NiPt2Rh3 (P3m1) was studied in optB86b-vdW (remark: not the ground state), where its net magnetization equals 0.32 μ_B/atom. F6GeNaRb (P312) was studied in PET-MAD-S 1.6 (machine-learned potential), where its ΔEf equals -2.97 eV per atom. Within GGA-PBEsol, In2Al5P3As4 (R3m) (at 4 GPa) is found to have an electron effective mass of 0.32 m_0. Within MACE-MPA-0 (machine-learned potential), Al2CCd (P6_3/mmc) is found to have a Voigt–Reuss–Hill shear modulus of 29.85 GPa, an E_Hill of 80.41 GPa, an elastic modulus C11 of 164.3 GPa, an elastic modulus C12 of 71.82 GPa, an elastic modulus C13 of 38.73 GPa and an elastic modulus C33 of 163.4 GPa.